Task: estimate the PBE0-D3(BJ)//ωB97X-D3(BJ) result for the gas-phase ion-pair formation e⁻ + SnH3Ph → SnH3⁻ + Ph⁺ + e⁻ (remark: not checked against measurements).
Answer: thermochemical threshold energy at 0 K 9.61 eV

Task: estimate the CCSD(T)//ωB97X-D3(BJ) result for the gas-phase dissociative electron attachment e⁻ + TiCpF → TiF⁻ + Cp (remark: not checked against measurements).
Answer: thermochemical threshold energy at 0 K 3.61 eV

Task: estimate the ωB97M-V//ωB97X-D3(BJ) result for the gas-phase dissociative electron attachment e⁻ + SiMe3(OEt) → SiMe3⁻ + OEt (remark: not checked against measurements; a structure keeps a stray imaginary mode).
Answer: thermochemical threshold energy at 0 K 4.13 eV

Task: estimate the ωB97M-V//ωB97X-D3(BJ) result for the gas-phase dissociative electron attachment e⁻ + MoF5Cl → MoF5⁻ + Cl (remark: not checked against measurements).
Answer: thermochemical threshold energy at 0 K -1.53 eV

Task: estimate the ωB97M-V//ωB97X-D3(BJ) result for the gas-phase dissociative ionization e⁻ + MgCl(OtBu) → MgCl⁺ + OtBu + 2 e⁻ (remark: not checked against measurements).
Answer: thermochemical threshold energy at 0 K 11.78 eV

Q: What does PBE0-D3(BJ)//ωB97X-D3(BJ) give for the gas-phase dissociative electron attachment e⁻ + SnEtCl2 → SnCl2⁻ + C2H5 (remark: not checked against measurements)?
A: The thermochemical threshold energy at 0 K is -0.73 eV.

Task: estimate the CCSD(T)//ωB97X-D3(BJ) result for dissociative ionization of gaseous SiHI2 into SiHI + I⁺ + 2 e⁻ by electron impact (remark: not checked against measurements).
Answer: thermochemical threshold energy at 0 K 12.06 eV

Task: estimate the PBE0-D3(BJ)//ωB97X-D3(BJ) result for the gas-phase dissociative ionization e⁻ + HfH(NMe2)3 → Hf(NMe2)3⁺ + H + 2 e⁻ (remark: not checked against measurements).
Answer: thermochemical threshold energy at 0 K 8.65 eV